Calculated properties

Formula; Symmetry; measured; Functional; Result
thallium(I) fluoride; #225; TlF (Pbcm): density = 8.23 g/cm³ (277 K), cohesive energy = 582 kJ/mol (heats of formation); DFT (r2SCAN); "density ρ 8.60 g/cc; cohesion energy 3.30 eV/atom"
LaGdIr6B4; #191; -; DFT (r2SCAN); "shear modulus G 112 GPa; Young's modulus 292 GPa"
NiPtSi; #62; -; DFT (r2SCAN); ΔHf -0.62 eV/atom
NaLi3GeO4; #40; -; DFT (PBE); calculated min. direct gap 3.80 eV
copper(II) metaphosphate; #15; -; DFT (r2SCAN); V/N 12.3 Å³ per atom
KTlI2; #12; -; DFT (r2SCAN); ΔHf -1.20 eV/atom
RhSn4; #12; -; DFT (r2SCAN); V/N 24.4 Å³ per atom
Ni2Pt2Cd; #139; -; DFT (r2SCAN); bulk elastic modulus 193 GPa